With HSE06-D3(BJ)//r2SCAN+rVV10, we obtain for the reaction O-H* + Ru(tmm)(CO)3 → O-Ru(CO)3(tmm·H)* (Ru(tmm)(CO)3 = tricarbonyl(trimethylenemethane)ruthenium) at a full inhibitor layer of trimethoxy(phenyl)silane (bound by SiPh(OMe)3 + H* → SiC8H11O2* + CH4O; 2.1 per nm²) on amorphous SiO2 with 4.1 OH/nm² (supercell area of 1.45 nm²) (remark: not checked against measurements; one patch of a glass that a learned potential made; the slab has a lower form) a transition-state energy (relative to the separated reactants) of 1.16 eV, an activation barrier (from the adsorbed state) of 1.86 eV, a shift of the transition-state energy by the inhibitor (inhibited less uninhibited surface, each at its best site) of 1.05 eV and a reaction energy (from the separated reactants to the adsorbed products) of 0.21 eV.
With rev-vdW-DF2//r2SCAN+rVV10, we obtain for the reaction MoO2Cl2 → MoO2Cl2* (between the inhibitors) at a full inhibitor layer of butylphosphonic acid (bound by BuPO3H2 → PC4H10O3* + ½ H2; 5.4 per nm²), less one molecule per cell, on clean (110) facet of W (supercell area of 1.48 nm²) (remark: not checked against measurements; the inhibitors move aside, over an unknown barrier; the reference layer relaxed to a lower form; the top may be a constrained point on the way into the layer) a transition-state energy (relative to the separated reactants) of -0.40 eV.
Calculations on the reaction Hf(NMe2)4 → C8H23HfN4* + H* (by C-H scission; Hf(NMe2)4 = tetrakis(dimethylamido)hafnium) at a full inhibitor layer of butylphosphonic acid (bound by BuPO3H2 → PC4H10O3* + ½ H2; 5.7 per nm²), less one molecule per cell, on clean (0001) facet of Ru (supercell area of 1.57 nm²) with optB88-vdW//r2SCAN+rVV10 (remark: not checked against measurements; from a constrained structure, not a true saddle; the reference layer relaxed to a lower form) yield a transition-state energy (relative to the separated reactants) of 3.73 eV, an activation barrier (from the adsorbed state) of 4.59 eV and a shift of the transition-state energy by the inhibitor (inhibited less uninhibited surface, each at its best site) of 6.46 eV.
With ωB97M-V//r2SCAN+rVV10, we obtain for the reaction O-[C3H9Si]* + HfCl4 → O-HfCl3* + [C3H9Si]Cl at a full inhibitor layer of (dimethylamino)trimethylsilane (bound by SiMe3(NMe2) + H* → SiC3H9* + C2H7N; 2.0 per nm²), less one molecule per cell, on β-Si3N4(0001) surface terminated with 6.0 OH nm⁻² and 6.0 NH nm⁻² (supercell area of 1.50 nm²) (remark: not checked against measurements; the slab has a lower form) a transition-state energy (relative to the separated reactants) of 1.27 eV, an activation barrier (from the adsorbed state) of 3.20 eV, a reaction energy (from the separated reactants to the adsorbed products) of -0.38 eV and a reaction energy (from the separated reactants to the separated products) of 0.33 eV.
Calculations on the reaction Mo(CO)6 → Mo(CO)5* + CO at a full inhibitor layer of butylphosphonic acid (bound by BuPO3H2 + OH* → PC4H10O3* + H2O; 5.4 per nm²), less one molecule per cell, on amorphous Al2O3 with 7.2 OH/nm² (supercell area of 1.11 nm²) with HSE06-D3(BJ)//r2SCAN+rVV10 (remark: not checked against measurements; from a constrained structure, not a true saddle; one patch of a glass that a learned potential made; the reference layer relaxed to a lower form; the slab has a lower form) yield a transition-state energy (relative to the separated reactants) of 4.74 eV and an activation barrier (from the adsorbed state) of 5.36 eV.
Calculations on the reaction [C6H6N]* + Hf(MeCp)2Me2 → Me* + [C6H6N]Hf(MeCp)2Me (Hf(MeCp)2Me2 = dimethylbis(methylcyclopentadienyl)hafnium) at a full inhibitor layer of aniline (bound by aniline + OH* → C6H6N* + H2O; 4.2 per nm²), less one molecule per cell, on amorphous HfO2 with 6.7 OH/nm² (supercell area of 1.19 nm²) with ωB97M-V//r2SCAN+rVV10 (remark: not checked against measurements; from a constrained structure, not a true saddle; one patch of a glass that a learned potential made) yield a transition-state energy (relative to the separated reactants) of 0.66 eV and an activation barrier (from the adsorbed state) of 1.64 eV.